Calculated properties

Mg2Cd3S3Se2 (R3m) by PET-MAD-S 1.6+D3(BJ) (machine-learned potential) (remark: without LO-TO splitting) -> highest zone-center phonon 375 cm-1
Ti2Ni (I4/mcm), neutral nickel-on-titanium antisite defect (NiTi), periodic cell with 24 atoms by r2SCAN+rVV10 -> density of states within about 0.4 eV of the Fermi level 1.254 states/eV per atom
A15 Mo3Sn, substitutional zirconium impurity at the molybdenum site (ZrMo), 1 out of 24 by PET-OMat-S (machine-learned potential) -> substitution energy -0.7 eV
V4AuC3 (P6_3/mmc), substitutional gallium impurity at the gold site (Ga_Au), x_Ga = 16.7% by DFT (r2SCAN) -> density of states within about 0.4 eV of the Fermi level 0.575 states/eV per atom
Ta3V4Sn (P4/mmm), neutral vanadium-on-tantalum antisite defect (site 1 of 3), 32-atom host supercell, chemical potentials taken from the elemental phases by DFT (LDA) (remark: doubtful: it includes the strain energy of another functional's geometry) -> formation energy 0.3 eV
LaYGa2Al2 (P-3m1), (11-20)-oriented surface, t_film = 8.6 Å by rMS-RPBEl (remark: doubtful: it includes the strain energy of another functional's geometry) -> surface energy 1.2 J/m2
YB (Cmcm), (100)-oriented surface, t_film = 5.3 Å by DFT (LDA) -> calculated band gap 0.0 eV
ordered Si0.5Ge0.125Sn0.375 (Amm2), neutral germanium vacancy (VGe), 32-atom host supercell, chemical potentials taken from the elemental phases by PET-OMat-S (machine-learned potential) -> formation energy 1.7 eV
M-fergusonite LuNbO4, Sb substituting for Lu, 12.5% Sb by hybrid DFT (HSE06) -> lattice constant a 6.974 Å, lattice constant b 10.89 Å, lattice constant c 5.029 Å, mean distance from the doped site to its 8 nearest neighbours 2.405 Å, change in volume per atom 0.800 %
CrIr3 (P6_3/mmc) by PBEsol+DMFT -> largest lasting moment of a d shell in the paramagnet 0.458 μB, largest instantaneous moment of a d shell 2.100 μB, mass enhancement of the quasiparticles 1.252
Pb3CdSnTe5 (Cm), (010)-oriented surface, t_film = 4.5 Å by DFT (r2SCAN) -> electron affinity 3.7 eV
ordered Mg0.5Zn0.5O (P2/m), neutral oxygen vacancy (VO) (next to 1 Mg and 5 Zn), 32-atom host supercell, chemical potentials taken from the elemental phases by r2SCAN+D4 -> formation energy 5.1 eV
Ga6P5As (C2) by r2SCAN+D3(BJ)-ATM -> hole mass (harmonic mean over directions) 0.215 m_e
CrCo2Ge (Cmmm) by DFT (r2SCAN) -> magnetic moment 1.0 μB/atom
SrAu2Ga2 (P4/nmm), neutral carbon interstitial defect (C_i), periodic cell with 30 atoms by DFT (PBEsol) -> density of states within about 0.4 eV of the Fermi level 0.392 states/eV per atom
Mn4Co8Zn3In (Pm-3m) by DFT (r2SCAN) (remark: doubtful) -> bulk modulus 128 GPa
Ca2Mg4Zn, (0001) thin film, approximately 15 Å thick, indexed in the ordered unit cell, with Li on the outermost Mg sites by DFT (LDA) -> work function 3.4 eV
WPt5 (R32), (10-10)-oriented surface, t_film = 8.3 Å by DFT (LDA) -> work function 5.1 eV
Ca2NH (Fd-3m), neutral Ca vacancy, 32-atom cell by PBEsol0 -> calculated gap between filled and empty levels 1.302 eV, net spin moment of the cell 2 μB, largest spin moment on one atom 0.612 μB
RbLi2F3 (Immm), (100) surface, 7.7 Å film by hybrid DFT (HSE06) -> electron affinity 0.8 eV
VSn3S3Se5 (Pm), 2D slab, layer count 1 by r2SCAN+D3(BJ) -> work function 5.9 eV
ordered GaAs0.8Sb0.2 (I-4) by DFT (PBEsol) -> elastic constant C33 102.9 GPa, elastic constant C44 51.07 GPa, Poisson's ratio (Hill average) 0.244, Vickers hardness (empirical estimate) 6.077 GPa, longitudinal speed of sound in a polycrystal 4.695 km/s, transverse speed of sound in a polycrystal 2.733 km/s
Y2Ag2Te3Se (P-3m1) by DFT (PBEsol) -> volume 26 Å³/atom
Co6Pd2Ni (C2/m) by DFT (PBEsol) -> density 10.10 g/cm³, mean distance to the nearest neighbour 2.431 Å, lattice constant a 10.69 Å, lattice constant b 3.567 Å, lattice constant c 5.668 Å, β of the conventional cell 108.0 °
SrMgZn2Ge2 (P-3m1), (11-20) surface, 6.4 Å film by PET-OMat-S (machine-learned potential) -> surface energy 0.6 J/m2
Hf3MoC4 (P-1) by DFT (r2SCAN) -> lattice constant a 3.223 Å, lattice constant b 5.575 Å, lattice constant c 5.591 Å
Sc4AgZn2In (R-3m), substitutional aluminum impurity at the zinc site (AlZn), 1 out of 8 by HSE12s -> density of states within about 0.4 eV of the Fermi level 0.541 states/eV per atom
Eu2Rh2Al8Si3Ge (I4mm) by MACE-MPA-0 (machine-learned potential) -> formation energy -0.6 eV/atom
PtN2 (Pa-3) by TASK -> electron effective mass 0.51 m_e
SrLa2S2F4 (I4/mmm), (100)-oriented surface, t_film = 6.0 Å by DFT (PBEsol) -> electron affinity 2.8 eV
Al2GeSiO7 (Cc), neutral germanium-on-silicon antisite defect (GeSi), 44-atom host supercell, chemical potentials taken from the elemental phases by DFT (PBEsol) (remark: doubtful: the cell isn't fully relaxed) -> formation energy 3.5 eV
TiPt12Sn3 (P4/mmm), substitutional zinc impurity at the tin site (ZnSn) (site 1 of 2), 1 out of 6 by BEEF-vdW (remark: doubtful: it includes the strain energy of another functional's geometry) -> substitution energy 0.0 eV